[r²SCAN+rVV10//rev-vdW-DF2] PH3* → PH2* + H* on Rh(100) (remark: the same calculation in rev-vdW-DF2 missed its lab check; the saddle is mainly another motion than the bond's breaking): activation barrier from the adsorbed reactant = 0.01 eV, energy of the transition state relative to the gas-phase reactant = -2.00 eV
[ωB97M-V//r²SCAN+rVV10] amorphous SiO2 film surface carrying 4.1 fluorine atoms per nm², etch step (*O)2SiF2 + Cl(g) → (*O)SiClF2 + *O• (Cl• breaking the Si-O back bond, from the Si side; once the site has reacted with 1 HF), four-coordinate silicon site, initial bond distances 1.56 and 1.57 Å to fluorine, 1.60 and 1.60 Å to oxygen, 1.45 nm² cell (remark: not checked against measurements; one patch of a glass that a learned potential made; one site of one small amorphous model; the surface is metastable, as it has a lower form; without the halogen atom's spin-orbit coupling): adsorption energy before reaction (negative if bound) = -0.31 eV